First-principles data

| crystal | case | functional | Al-N Wiberg bond order (bond to the leaving group) | IAO net charge q(Al) of the central atom [e] | IAO atomic charge on the departing N atom [e] |
|---|---|---|---|---|---|
| second activated complex formed as HF acts with H3O⁺ to break the Al–N bond of Al(OH)F(H2O)-NHAl(OH)2(H2O) (a cluster mimicking AlN) in aqueous solution | 3 further explicit waters, etchant at 1 mol/L, its parts already together, a path on which the metal first binds the new group; at this point: Al-N breaks | ωB97M-V/SMD//B3LYP-D4 | 0.11 | 1.58 | -1.05 |
| intermediate in the aqueous cleavage of the Al-N bond of AlCl2(H2O)-NHAl(OH)2(H2O) (a cluster model of AlN) by H2O2 (keeping its O-O bond) | 3 further explicit waters, etchant at 1 mol/L, a path on which the metal first binds the new group; at this point: with the bond whole and a new group other than water on the metal | ωB97M-V/SMD//B3LYP-D4 | 0.42 | 1.20 | -1.02 |